With r2SCAN, we obtain for a neutral Zn vacancy defect in ZrPd₆Zn [P4/mmm, tetragonal] (32-atom cell, chemical potentials of the pure elements) a formation energy E_f of 2.50 eV.
With MS0, we obtain for the (110) surface of SrCaAuAg [F-43m] (5.2 Å film) an electron work function of 2.38 eV.
With PET-OMat-S (machine-learned potential), we obtain for NbV2Cr [C2/m] a bulk modulus B_0 of 185 GPa.
Calculations on the VRh₈(100) surface [I4/mmm, tetragonal] (thickness t = 8.0 Å) with MS1 yield an electronic DOS in a window of about ±0.2 eV centered on the Fermi energy of 1.075 states/eV per atom.
Calculations on Al₂PN [Cm, monoclinic] with r2SCAN yield a minimum nearest-neighbour distance of 1.885 angstrom.
Calculations on a Ge-on-Bi substitution in Cu₄BiP₁₀ [R3m, rhombohedral] (1 out of 4) with r2SCAN yield a lattice parameter a of 7.274 angstrom, a lattice constant c of 17.73 angstrom, a mean dopant–neighbour distance over the 6 closest atoms of 2.589 angstrom and an atomic volume change ΔΩ/Ω_0 of -1.787 %.
Calculations on an In-on-Si substitution (site 2 of 5) in Ge₆Si₅C [Pmm2, orthorhombic] (1 out of 20) with r2SCAN+SOC (remark: doubtful: it includes the strain energy of another functional's geometry) yield a ΔE_sub of -0.05 eV.
Calculations on LaCoNiP₂ [I4̄m2, tetragonal] with HSE12 yield a magnetic moment of 0.42 Bohr magnetons per atom.
Calculations on a substitutional Nb atom in silicon-III (1 out of 64) with PBEsol yield a ΔE_sub of 1.33 eV.
With HSE06, we obtain for NbIrIn [P6̄2m, hexagonal] a calculated bandgap of 0.00 eV.
With HSE06, we obtain for a Mn-on-Mo substitution in Mo₂GaC MAX phase (1 out of 16) a ΔE_sub of 0.07 eV.
With PBEsol, we obtain for a Nb-on-U substitution in UPd₂Ga [Pnma, orthorhombic] (25% Nb-doped) a lattice parameter a of 7.637 angstrom, a lattice parameter b of 6.748 angstrom, a lattice constant c of 5.378 angstrom, a mean dopant–neighbour distance over the 15 closest atoms of 3.142 angstrom and an atomic volume change ΔΩ/Ω_0 of -3.193 %.
With r2SCAN, we obtain for the Hf₂PdCu₂(100) surface [P4/mbm, tetragonal] (thickness t = 3.4 Å) a mean nearest-neighbor separation of 2.608 angstrom, a slab thickness between the outermost nuclei of 2.350 angstrom and a minimum nearest-neighbour distance of 2.589 angstrom.
Calculations on neutral interstitial O in IrCoPbO₆ [P312, trigonal] (cell size N_atoms = 27) with HISS (remark: doubtful: the cells may be in different spin or electronic states, so their differences needn't come from the stated change) yield a total spin magnetic moment of the cell of 6.258 μ_B.
With PBEsol, we obtain for the VMo₄(0001) surface [R3̄m, rhombohedral] (thickness t = 4.5 Å) an electron work function of 3.81 eV.
Calculations on an Ir-on-Ge substitution in Hf₃Ge₂ [P4/mbm, tetragonal] (1 out of 12) with r2SCAN yield an electronic DOS in a window of about ±0.4 eV centered on the Fermi energy of 0.628 states/eV per atom.